{"formula": "180° domain wall on the (010) plane of Pca2_1 Hf0.5Zr0.5O2", "case": "with the tetragonal pattern reversed and the polar layers in register, which is locally Pbca, cations ordered in planes that alternate along a", "xc": "HSE06 on r2SCAN+rVV10 geometries", "remark": "not checked against measurements", "domain wall formation energy per unit area [mJ/m²]": -12.4}
{"formula": "Ti2N", "sg": "P42/mnm", "case": "decohesion between adjacent (100) planes, anti-rutile-type structure, with a stepped cut in a cell of 3.02 × 9.87 Å", "xc": "r²SCAN", "remark": "not checked against measurements; r2SCAN probably overstates the clean faces' magnetism", "relaxed W_sep (two-surface total, lowest-energy r2SCAN geometry found) [J/m2]": 5.57}